Formula	Method	Remark	Result	measured
Ni2Si/AlSb(110) metal-semiconductor junction	r2SCAN with HSE06 band edges	this method failed a lab check: a barrier's change between two contacts on one III–V crystal; this method failed a lab check: a barrier's change between two nitrides or other such compounds on Si or Ge	electron barrier height 0.89 eV; hole barrier height 0.68 eV	-
In/β-Ga2O3(010) metal-semiconductor junction	r2SCAN with HSE06 band edges	this method failed its lab check	electron barrier height 0.75 eV; hole barrier height 3.44 eV	-
Pt/ZnO(0001) metal-semiconductor junction	r2SCAN with HSE06 band edges	this method failed its lab check	electron barrier height 1.00 eV; hole barrier height 1.50 eV	Pt on ZnO: Schottky barrier for electrons 0.75 eV (298 K, vacuum-cleaved surface, photoresponse)
a-Si0.9B0.1O1.95/3C-SiC insulator-semiconductor interface	r2SCAN with hybrid band edges	a learned potential made the glass; this method failed its lab check	Ec(Si0.9B0.1O1.95) - Ec(3C-SiC) 3.853 eV; Ev(3C-SiC) - Ev(Si0.9B0.1O1.95) 3.946 eV	-
TaGe2/diamond(111) metal-semiconductor junction	r2SCAN with HSE06 band edges	this method failed its lab check	electron barrier height 3.99 eV; hole barrier height 1.31 eV	-
Ag(111) on GeO2(100) (rutile structure)	r2SCAN+rVV10 with HSE06 band edges	-	electron barrier height -0.26 eV	-
Y5Si3/Si(111) metal-semiconductor junction, with segregated As	r2SCAN with HSE06 band edges	this method failed its lab check	electron barrier height 0.32 eV; hole barrier height 0.80 eV	-
1L PtTe2/RhTe2 interface	r2SCAN+rVV10 with HSE06 band edges	this method failed a lab check: a barrier's change between two contacts, against spectra	electron barrier height 0.83 eV; hole barrier height -0.179 eV	-
Ca5Ag3 on Si(001)	r2SCAN with HSE06 band edges	this method failed its lab check	electron barrier height 0.02 eV; hole barrier height 1.10 eV	-
YS/InGaP2(110) metal-semiconductor junction	r2SCAN with HSE06 band edges	this method failed its lab check	electron barrier height 0.65 eV; hole barrier height 1.09 eV	-
Ag(111) on HfO2(101) (tetragonal zirconia structure)	r2SCAN+rVV10 with HSE06 band edges	-	electron barrier height 2.13 eV	-
Ir(111) on a Sn-ended CaSnO3(010) (orthorhombic perovskite type) substrate	r2SCAN+rVV10 with HSE06 band edges	-	electron barrier height 1.85 eV	-